{"compound": "MgCdZn2O4", "space_group": "Pmm2", "system": "In substituting for Cd, under -3% of biaxial strain in the (100) plane ({100} on the underlying tetragonal axes), 1 in 4", "method": "DFT-LDA", "substitution energy [eV]": -0.6}